Computed values

| crystal | system | functional | remark | energy of reactive adsorption from the gas phase, negative for exothermic adsorption [eV] |
|---|---|---|---|---|
| acetic acid adsorbed on amorphous SiO2 with 4.1 Si-CH3 per nm² | coverage 0.69 per nm², reacted: C3H7O2 (with CH3 from the surface, on Si) | RPBE-D3//r²SCAN+rVV10 | not checked against measurements; one small patch, and a learned potential made the glass; other products may be lower | -0.72 |
| HF on amorphous Al$_{2}$O$_{3}$ bearing 7.2 nm⁻² F | coverage 0.90 per nm², reacted: split into F (on Al) and H (on O), 1 F-H bond opened | ωB97M-V//r²SCAN+rVV10 | not checked against measurements; one small patch, and a learned potential made the glass; the surface is metastable, as it has a lower form; other products may be lower | -1.78 |
| Si2H6 adsorbed on Si(100)-(2×1), with one OH and one H on each dimer, and every OH on the same side of the row | coverage 0.85 per nm², reacted: split into SiH3 (on Si) and SiOH4 (with OH from the surface, unbound), 1 Si-Si bond opened | r²SCAN+rVV10 | not checked against measurements; other products may be lower | -0.88 |
| HCl on clean diamond(100) with an (2×1) reconstruction of unbuckled dimers | coverage 0.99 per nm², reacted: split into Cl (on C) and H (on C), 1 Cl-H bond opened | ωB97M-V//r²SCAN+rVV10 | the same calculation in r2SCAN+rVV10 missed its lab check; other products may be lower | -2.43 |
| AlEt3 adsorbed on bare Ge(100), with buckled dimers (p(2×2)) | coverage 0.78 per nm², reacted: split into AlC4H10 (on Ge) and C2H5 (on Ge), 1 Al-C bond opened | r²SCAN+rVV10 | this method missed its lab check; counts from the monomer, though the vapour can be largely dimers; other products may be lower | -2.31 |
| HF on clean TiC(100) | coverage 0.82 per nm², reacted: split into F (on Ti) and H (on C), 1 F-H bond opened | RPBE | the same calculation in r2SCAN+rVV10 missed its lab check; other products may be lower | -1.23 |
| SiI$_{4}$ adsorbed on the clean anatase TiO$_{2}$(101) surface | coverage 0.86 per nm², reacted: split into SiI3 (on O and Ti) and I (on Ti), 1 I-Si bond opened | RPBE-D3//r²SCAN+rVV10 | not checked against measurements; other products may be lower | -1.53 |
| Si$_{2}$H$_{6}$/θ-TaN(0001), bare Ta termination | coverage 1.12 per nm², reacted: split into 2 × SiH3 (on Ta), 1 Si-Si bond opened | RPBE | the same calculation in r2SCAN+rVV10 missed its lab check; the surface is metastable, as it has a lower form; other products may be lower | -4.43 |
| Hf(NEtMe)4 adsorbed on hydroxylated bixbyite Y2O3(111), with 3.1 bridging OH per nm² | coverage 0.52 per nm², reacted: HfC12H33N4 (with H from the surface, on O and Y) | RPBE-D3//r²SCAN+rVV10 | not checked against measurements; other products may be lower | -1.94 |
| AlCl3(ads) on bare β-phase Ga2O3(010) | coverage 0.73 per nm², reacted: split into AlCl2 (on Ga and O) and Cl (on Ga), 1 Al-Cl bond opened | rev-vdW-DF2//r²SCAN+rVV10 | not checked against measurements; counts from the monomer, though the vapour can be largely dimers; the surface is metastable, as it has a lower form; other products may be lower | -4.20 |
| XeF$_{2}$(ads) on TiN(111) with NH termination, one NH on every next nitrogen lattice site | coverage 1.08 per nm², reacted: split into Xe (unbound) and 2 × F (on Ti), 2 Xe-F bonds opened | rev-vdW-DF2 | not checked against measurements; an idealized termination | -5.24 |
| HCl on unpassivated, bare Ru(0001) | coverage 0.99 per nm², reacted: split into Cl (on Ru) and H (on Ru), 1 Cl-H bond opened | r²SCAN+rVV10 | this method missed its lab check; other products may be lower | -2.61 |
| GaCl$_{3}$ on the 0.25 ML fcc-O (2×2) precovered Ir(111) surface | coverage 0.98 per nm², reacted: split into GaCl2 (on Ir) and Cl (on Ir), 1 Ga-Cl bond opened | vdW-DF2 | not checked against measurements; counts from the monomer, though the vapour can be largely dimers; other products may be lower | -1.31 |
| WF$_{6}$ adsorbed on the hydroxylated bixbyite In$_{2}$O$_{3}$ (111) surface (3.4 bridging OH nm⁻²) | coverage 0.56 per nm², reacted: split into WF5 (on O) and F (on In), 1 W-F bond opened | rev-vdW-DF2//r²SCAN+rVV10 | not checked against measurements; other products may be lower | -2.03 |
| benzotriazole adsorbed on bare RuO2(110) | coverage 0.85 per nm², reacted: split into C6H4N3 (on Ru) and H (on O), 1 N-H bond opened | vdW-DF2 | the same calculation in r2SCAN+rVV10 missed its lab check; other products may be lower | -2.14 |
| GaEt3 adsorbed on bare Rh(111) | coverage 1.01 per nm², reacted: split into GaC2H5 (on Rh) and 2 × C2H5 (on Rh), 2 Ga-C bonds opened | vdW-DF2 | the same calculation in r2SCAN+rVV10 missed its lab check; other products may be lower | -2.00 |